coincidence interface of Ir(111) with N-terminated WC-type TaN(0001), matched at 16:13 surface cells, rotated by 13.9°, TaN strained by 2.7% and 2.7%
functional: r²SCAN
remark: an idealized interface
shortest Ir-N distance across the interface: 1.97 Å
shortest Ir-Ta distance across the interface: 3.02 Å